[PBEsol] SnHfBa2Se6 (P4/mmm, #123), under 2.5 GPa pressure: calculated VBM–CBM gap = 0.0 eV
[PBE] Ga3P2As (P3m1, #156): calculated VBM–CBM gap = 1.3 eV